* Ag2HgSiS4 (space group #31), -4.5% biaxial strain parallel to (001): HSE06 a-axis lattice constant 7.354 Å, lattice constant b 6.755 Å, cell parameter along the c axis 6.893 Å, calculated density 5.554 g cm⁻³, mean nearest-neighbour distance 2.257 Å, minimum first-shell distance around Si 2.113 Å
* Ba2IrRhSb2F2 (space group #115): r2SCAN a-axis lattice constant 4.405 Å, cell parameter along the c axis 9.403 Å, calculated density 7.747 g cm⁻³, mean nearest-neighbour distance 2.630 Å
* Pd6Ag2B (space group #225): WC electronic density of states near the Fermi level (within about 0.2 eV) 0.475 states/eV per atom
* Ti3Te4 (space group #12), using the Ga3Te4 cell parameters: r2SCAN electronic density of states near the Fermi level (within about 0.2 eV) 0.508 states/eV per atom, DOS spin polarization near E_F 98.59 %, largest on-site spin moment 1.366 μB